Calculated properties

* baddeleyite-type HfO2, complex of the hydrogen interstitial and carbon at the oxygen position, on O bonded to 4 Hf at 2.20 Å on average, magnetization 1 μB per cell at charge 0 and 0 μB per cell at charge -1, not the lowest-energy form at charge 0: r2SCAN (remark: one charge is never the lowest (negative U); such values missed their lab check) Franck–Condon shift dFC in charge state 0, from the geometry of charge state -1 0.96 eV, Huang–Rhys factor in charge state 0, starting from the geometry of charge state -1 25, ħω_eff, charge state q = 0, along the 0/-1 configuration coordinate 31 meV, Franck–Condon shift dFC in charge state -1, from the geometry of charge state 0 1.01 eV, Huang–Rhys factor in charge state -1, starting from the geometry of charge state 0 25, ħω_eff, charge state q = -1, along the 0/-1 configuration coordinate 34 meV
* AlN(0001), with NH2 on three in four of the top Al atoms and NH3 on the rest, carrying the product of N-H* + RuO4 → N-RuO3(OH)*, reaction RuO3(OH)* + H2 → (RuO3(OH)·H2)* (with its H-H bond parted), 1.00 nm² supercell, gas pressure 10 Pa: transition-state theory on optB88-vdW//r2SCAN+rVV10 (remark: not checked against measurements; a higher saddle may lie on the way; a structure isn't fully relaxed; the polar slab has an unscreened field; the reference surface relaxed to a lower form; the surface rearranged as it relaxed) log10(r_net / s⁻¹) per site at 150 °C, competing reactions neglected -4.3, log10(r_net / s⁻¹) per site at 250 °C, competing reactions neglected -3.0, log10(r_net / s⁻¹) per site at 350 °C, competing reactions neglected -2.1, log10(r_net / s⁻¹) per site at 450 °C, competing reactions neglected -1.5
* NiSi2 (Fm-3m), Ni-Si divacancy: PBEsol (remark: the same calculation in r2SCAN missed its lab check on diffusion in compounds; which defect holds an off-stoichiometry is unsure) effective defect formation energy in the stoichiometric compound at 300 °C 1.53 eV
* vacancy of In beside a vacancy of Se in free-standing monolayer InSe: HSE06 (remark: such values missed their lab check) E(+/0) - E_VBM 1.09 eV, E_CBM - E(+/0) 1.18 eV, (+1/0) charge transition level relative to the vacuum level -5.34 eV, E(0/−) - E_VBM 1.23 eV, E_CBM - E(0/−) 1.04 eV, (0/-1) charge transition level relative to the vacuum level -5.20 eV
* H atom elimination from SiH2(NH2)2 upon gas-phase electron capture to leave the SiH(NH2)2⁻ anion: ωB97M-V//ωB97X-D3(BJ) (remark: not checked against measurements) 0 K thermochemical limit for the reaction 3.12 eV
* CuAu-I ordered InGaAs2 (P-4m2), vacancy of As next to a vacancy of Ga, In and Ga in alternate (001) planes (the real alloy is mostly random), charge -2, atom: Ga with 3 As at 2.41 Å, 3.0 Å from the defect: PBEsol ΔSCF on r2SCAN geometries (remark: such values missed their lab check, which had only other elements; one k-point can split like atoms by about 0.3 eV) EB(Ga 2p) − EB(Ga 2p, perfect crystal) -0.02 eV
* amorphous InGaO_x (In/Ga = 1/1), O atom (neighbours Ga at 1.87 Å (which has 4 O), Ga at 1.89 Å (5 O), In at 2.02 Å (5 O)), defect-free, melt-quenched sample 3: HSE06 ΔSCF on r2SCAN geometries (remark: not checked against measurements; a learned potential made the glass) core-electron binding energy shift ΔCEBE of O 1s from the O mean in the defect-free film 0.06 eV
* amorphous GaZnO_x (Ga/Zn = 1/1), O atom (bonded to 1 Ga and 2 Zn at 1.80 to 1.93 Å) (the higher in coupling of 2 such), defect-free, melt-quenched sample 1: HSE06 on r2SCAN geometries (remark: such values missed their lab check; a learned potential made the glass) NQCC C_Q for ¹⁷O 5.91 MHz
* CoI2(a) → CoI(a) + I(a) on the Si-terminated (111) face of CoSi2: harmonic transition-state theory on rev-vdW-DF2 (remark: this method missed its lab check on barriers) log10 of the forward rate constant in s⁻¹ at 200 °C 8.3, log10 of the forward rate constant in s⁻¹ at 300 °C 9.0, log10 of the forward rate constant in s⁻¹ at 400 °C 9.5, log10 kb (s⁻¹ per site, unit coverages) at 300 °C 8.6
* gaseous Fe(CO)(NO)⁺, triplet, cation of: carbonyl(nitrosyl)iron: PBE0-D3(BJ)//ωB97X-D3(BJ) (remark: a ground state's spin is unsure) electronic energy of the quintet relative to the triplet 0.32 eV
* initially bare Al(100), after adsorbing 6.3 Cl per nm², removal of one surface atom as AlCl(g), 1.27 nm² cell: r2SCAN+rVV10 (remark: not checked against measurements; a rebuilt layer, which a real surface needn't reach; an upper bound) energy required for removal at the least strongly held site found, any ligands being taken from the surface 2.28 eV
* third intermediate in the aqueous cleavage of the Si-N bond of Si(NH2)2F-NH2 (a cluster model of silicon nitride) by HF with H3O⁺, 3 further explicit waters, etchant at 1 mol/L, its parts already together, associative path; at this point: adduct: ωB97M-V/SMD//B3LYP-D4 Si-N WBO (bond to leaving group) 0.46, IAO charge on the central Si atom 1.86 e, IAO charge on the leaving N -0.75 e, Wiberg bond order (WBO) of the new silicon–oxygen bond 0.44
* reaction Mo(CH2CHCH2)(Cp)* → Mo(Cp)* + CH2CHCH2* on Mo(110): harmonic transition-state theory on RPBE//rev-vdW-DF2 log10 of the forward rate constant in s⁻¹ at 200 °C 8.2, log10 of the forward rate constant in s⁻¹ at 300 °C 9.1, log10 of the forward rate constant in s⁻¹ at 400 °C 9.7, log10 kb (s⁻¹ per site, unit coverages) at 300 °C 9.5
* the reaction CH2C(CH2)NC(CH2)N* → CH2C(CH2)N* + CH2CN* on Ni-terminated δ-Ni2Si(100) (axes b < a < c): rev-vdW-DF2 (remark: not checked against measurements) ΔEr (each adsorbed species calculated separately) -0.51 eV
* TiN (Fm-3m), free-standing 0.45 nm thick (110) film, 3 atomic layers: PBEsol on rescaled r2SCAN geometries (remark: this method missed its lab check on elements' work functions) work function Φ 3.25 eV
* one Mg atom on free-standing monolayer 1T-HfSe2 with one Se vacancy in the upper face: rev-vdW-DF2 on r2SCAN+rVV10 geometries (remark: not checked against measurements; may not be converged) top-to-bottom penetration barrier (Eb) from the as-landed adsorbed state 2.38 eV, ΔE‡ for upward passage through the sheet, relative to the landing site on the lower face 1.62 eV